Calculated properties

intermetallic Lu3Au3Bi4 (I-43d) by Boltzmann equation in the hybrid HSE06 => ratio of κ_L along the most conductive direction to that along the least conductive at 300 K (Boltzmann transport, HSE06) 1.00, min. principal κ_L (300 K, BTE, HSE06) 0.89 W m⁻¹ K⁻¹, HSE06 average phonon linewidth-to-frequency ratio at 300 K 2.2 %, average κ_L at 300 K (HSE06, BTE) 0.89 W m⁻¹ K⁻¹
β-SnS (Cmcm) by r²SCAN+rVV10 => formation enthalpy -0.50 eV per atom [observed: SnS (Pnma): formation enthalpy = -24.3 kcal/mol (298 K)]
barium lutetium oxide (BaLu2O4) (Pnma) by HSE06 => theoretical minimum direct band gap 4.70 eV, theoretical band gap with SOC 4.68 eV
Bi3W2SbO12 (P1) by BSE on r²SCAN => oxygen K-edge XANES linear dichroic signal 3.50 Mb, Bethe-Salpeter exciton binding energy E_b of the first O 1s absorption peak 0.5 eV
magnesium bromide (Ibam) by HSE06+D3 => theoretical minimum direct band gap 5.35 eV, mass per unit volume 3.34 g/cm3, decomposition energy ΔE_d (compound minus competing phases) 142 meV/atom [observed: MgBr2 (P-3m1): band gap = 8.2 eV, density = 3.7 g/cm³ (298 K)]
Ti5Al3N (P63/mcm) by r²SCAN, from the optical spectrum => free-carrier plasma frequency ω_p 2.40 eV
ZnSnSbP (I212121) by r²SCAN+rVV10 => volume 26.4 Å³/atom
calcium beryllium nitride (Ca2BeN2) (P21/c), (010) facet by r2SCAN => γ_surf 0.89 J/m²